Simulation summary

Calculations on LaNi$_4$Pb (space group Cmmm, no. 65) (with the lattice vectors of LaNi$_4$Ge) with SOGGA yield a density of states N(E) averaged over approximately E$_F$ ± 0.2 eV of 0.593 states/eV per atom. Calculations on Ge$_2$In$_2$S$_5$ (space group P-3m1, no. 164) with r²SCAN+rVV10 yield an atomic volume of 21.2 Å³/atom.